- Y2GaSn2 (C2/m): MACE-MPA-0 (machine-learned potential) shear modulus (Hill average) 31.91 GPa, Young's modulus (Hill average) 81.21 GPa, Poisson's ratio (Hill average) 0.272, longitudinal speed of sound in a polycrystal 4.051 km/s, transverse speed of sound in a polycrystal 2.266 km/s, elastic Debye temperature 253.8 K